Simulation summary

r2SCAN+rVV10 predicts that a C atom (in C2H6In; bonded to 3 H and In; one of 2 alike) of reacted InMe3 (split into C2H6In (on O) and CH3 (on Si)) on a-SiO$_{2}$ with CH$_{3}$ bonded to surface Si at 4.1 groups/nm² (adsorbate coverage of 0.69 per nm²) (remark: one small patch, and a learned potential made the glass; other products may be lower) has a d(C–H) of 1.09 Å, a d(C–In) of 2.14 Å and a Δz above the uppermost heavy atom of the adsorbate-free surface of -1.2 Å.
r2SCAN-D4//ωB97X-D3(BJ) gives the gas-phase dissociative electron attachment e⁻ + AlOCl → AlCl⁻ + O (remark: not checked against measurements) a thermochemical reaction threshold ΔE(0 K) of 4.23 eV.
RPBE gives interstitial C at the asymmetric 52.2° grain boundary (3 -4 0)/(2 -11 10) (Σ75) in bcc Mo (site ranked 26 of 140 from the most stable by a learned potential, 0.67 solute atoms per nm²) (remark: not checked against measurements) an E$_{seg}$ relative to the most stable site in bulk Mo (negative if bound) of -1.44 eV.
harmonic transition-state theory on RPBE//rev-vdW-DF2 predicts that the decomposition of adsorbed Al(N(CH$_{3}$)$_{2}$)(C$_{2}$H$_{5}$)$_{2}$ to adsorbed Al(C$_{2}$H$_{5}$)$_{2}$ and N(CH$_{3}$)$_{2}$ on aluminum-terminated Al$_{3}$Ti(110) has a log10 k$_{f}$(200 °C) in s⁻¹ of 2.8, a log10 k$_{f}$(300 °C) in s⁻¹ of 4.7, a log10 k$_{f}$(400 °C) in s⁻¹ of 6.0, a log10 of the reverse rate constant in s⁻¹ at 300 °C, per site at unit coverages of 2.3 and a log10 of the reactive sticking coefficient at 300 °C of -11.2.
rev-vdW-DF2 gives γ-copper monochloride (remark: has imaginary modes) a closest Cl-Cu contact of 2.331 Å.
rev-vdW-DF2 gives the dissociation of adsorbed AlH$_{2}$(N(CH$_{3}$)$_{3}$) into adsorbed AlH$_{2}$ and adsorbed N(CH$_{3}$)$_{3}$ on Ni(111) (remark: this method missed its lab check; only an estimate, as no saddle converged; a reactant or product has no intact minimum; further bonds break past the saddle) an E$_{a}$ from the adsorbed reactant of 1.11 eV.
ωB97M-V//PBE0-D3(BJ) gives the gas-phase reaction GeMe3(NEtMe) → GeMe3(NHMe) + C2H4 (remark: not checked against measurements) a ΔH‡_298K for a single step of 257.0 kJ mol⁻¹, a ΔG‡ (298 K, 1 bar), one step of 257 kJ mol⁻¹, a ΔG‡ (500 K, 1 bar), one step of 258 kJ mol⁻¹ and a ΔG‡ (700 K, 1 bar), one step of 259 kJ mol⁻¹.
ωB97X-D3(BJ) predicts that gaseous GeF(NH2)⁺ (doublet, cation of: amidofluorogermanium) has a Hirshfeld charge q(Ge) of 0.78 e, a Hirshfeld charge q(F) of -0.18 e, a Hirshfeld partial charge on the amido ligand of 0.40 e, a net Hirshfeld spin population at the Ge site of 0.03, a net Hirshfeld spin population at the F site of 0.01 and a Hirshfeld-integrated spin density on the amide (NH2) ligand of 0.96.
ωB97M-V//r2SCAN+rVV10 gives CH3COOH adsorbed on clean AlN(10$\bar{1}$0) (coverage 1.08 per nm², reacted: split into C2H3O2 (on Al) and H (on N), 1 O-H bond opened) (remark: not checked against measurements; other products may be lower) an energy of reactive adsorption from the gas phase, negative for exothermic adsorption of -4.75 eV.
G₀W₀@r2SCAN + r2SCAN relaxation energies gives an Al interstitial in β-trisilicon tetranitride (remark: a lower state may be missing; a charge may not be stable; an unsure finite-size correction; the carriers may be the host's own; the host's gap may be too narrow; a doubtful quasiparticle; not converged with the cell's size; not checked against measurements) a transition level (−3/−4) above E$_{v}$ of 6.27 eV.
DD-PBE0 predicts that amorphous indium zinc oxide (1:2 In:Zn) with one O replaced by N (O site, d(O–Zn) = 1.92, 1.99, 2.06 Å and d(O–In) = 2.28 Å in the defect-free cell) (remark: a learned potential made the glass; not checked against measurements, and a related check on crystals missed; a single hole may be bound too weakly; one site in one model) has a correlation energy U of -0.36 eV.
RPBE//rev-vdW-DF2 predicts that the reaction SiH4* + Cl* → SiH3* + HCl* on Co/Si-terminated CoSi(100) precovered with 8.5 Cl per nm² (1.17 nm² cell) (remark: not checked against measurements; the surface itself rearranges; the layer rearranges into a higher form than its reference, and a lower one may exist) has a surface reaction energy ΔE, each adsorbate in its own cell of -0.02 eV.
HSE06 (partly with r2SCAN force constants) + T-matrix and Boltzmann transport predicts that Ba on Mg's site in MgO in Fm-3m (neutral) (remark: the same calculation in r2SCAN missed its lab check) has a defect density required to reduce the lattice thermal conductivity by 10% at 300 K of 1.3e+19 cm^-3 and a defect density required to reduce the lattice thermal conductivity by 50% at 300 K of 1.9e+20 cm^-3.
DFT-PBEsol gives the symmetric Σ19 [1$\bar{1}$0] (116) tilt boundary of BCC iron (remark: the same calculation in r2SCAN missed its lab check) a grain-boundary energy, γ$_{GB}$ of 1.767 J/m^2.
DFT-r2SCAN predicts that the bcc Mo(110) / 7 atomic planes of N-terminated WC-type TaN(0001) / bcc Mo(110) junction (layers bottom-up, 15:14:15 surface cells, max. strain 0.9%, close-packed directions parallel) (remark: this method missed its lab check; an idealized interface) has a thermodynamic work of adhesion, upper molybdenum on TaN of 5.26 J/m^2.
HSE06 ΔSCF on r2SCAN geometries predicts that a F substitutional on O next to a H interstitial in α-aluminum(III) oxide in #167 (charge 0, atom: Al with 1 H at 1.73 Å, 5 O at 1.85 to 2.11 Å and 1 F at 2.16 Å, 1.7 Å from the defect) (remark: such values missed their lab check, which had only other elements) has an Al 2p BE shift vs. pristine crystal of 0.09 eV.
HSE06 on r2SCAN+rVV10 geometries gives a vacancy of O at the 180° domain wall on (010) in polar orthorhombic (Pca21) Hf0.5Zr0.5O2 (with the tetragonal pattern reversed and the polar layers in register, which is locally Pbca, cations ordered in planes that alternate along c, at +1% biaxial strain across the polar axis, charge +2, defect at (0.25, 0.75, 0.25) of the non-polar parent's cell, 3-fold O site, one defect per 53 Å² of wall, wall moving with oxygen crossing the cation plane) (remark: not checked against measurements; uncorrected for its images' field, which can attract the wall) a ΔE‡ of the domain-wall step through the defect, easier direction of 1.008 eV, a migration barrier for the domain-wall step through the defect, harder direction of 1.105 eV, an overall activation energy for the domain wall to cross the defect, easier direction of 1.225 eV and a maximum cumulative energy rise as the domain wall passes the defect, harder direction of 1.225 eV.
rev-vdW-DF2 gives the reaction CHOH* → HCO* + H* on Al-terminated RuAl(100) (remark: not checked against measurements) a surface reaction energy ΔE, each adsorbate in its own cell of -0.81 eV.
B2GP-PLYP-D3(BJ)//ωB97X-D3(BJ) predicts that gaseous NbBr3⁻ (quartet, anion of: niobium tribromide) (remark: the doublet is spin-contaminated, so the true gap may differ much) has a ΔE$_{elec}$ (doublet − quartet) of 0.54 eV.
ωB97M-V/SMD//B3LYP-D4 gives the aqueous cleavage of the Si-O bond of Si(CH3)2(OSi(CH3)3)-OSi(CH3)3 by acid hydrolysis with H3O⁺ (3 further explicit waters, etchant at 1 mol/L, direct path with no adduct) (remark: this method missed its lab check; probably too high, as the hydronium must stay beside the bond) a relative electronic energy of the pre-reactive complex (separated reactants set to zero) of -50.9 kJ mol⁻¹ and an electronic energy of the post-reactive complex measured from the reactants at infinite separation of -29.9 kJ mol⁻¹.
HISS gives V_O in amorphous In-Ga-Zn-O (In:Ga:Zn = 2:1:1 at. ratio) (realization no. 5 of the 171-atom cell, electron chemical potential at the CBM, atomic reference ½O$_{2}$) (remark: a learned potential made the glass; not checked against measurements; corrected for the glass's own relaxation) a minimum formation energy among the sites for charge +2 of 3.28 eV.
DFT-r2SCAN gives GaN (P63mc) with Te on 2.08% of the N sites (9.2×10²⁰ cm⁻³) (periodic array of neutral dopants, at the undoped r2SCAN lattice, no spin-orbit coupling) (remark: the same calculation in HSE06 missed its lab check) a Fermi level position above the VBM of 3.346 eV, a blue shift of the absorption edge of 1.177 eV, an optical m* for n-type carriers of 0.431 m_e and an unscreened plasma frequency of 1.71 eV.
BEEF-vdW on rev-vdW-DF2 geometries gives an ordered monolayer of the phosphonic acid C12H27O3P (R-PO(OH)2 → RPO3* + H2, R = dodecyl) on clean Cu(100) single-crystal surface (2-molecule cell, 5.26 molecules/nm²) (remark: this kind of calculation missed its lab check; such changes were mostly too negative) a work-function modification Δϕ due to the coating of 0.57 eV.
DFT-PBEsol gives a single Al adatom at an Mn-substituted A-type step of Al(111), with every second edge atom replaced by Mn (remark: the same calculation in r2SCAN+rVV10 missed its lab check on barriers; the adatom is partly embedded, or the surface buckles under it; the added element's arrangement is assumed) a diffusion barrier for hopping along the lower step edge of 0.741 eV.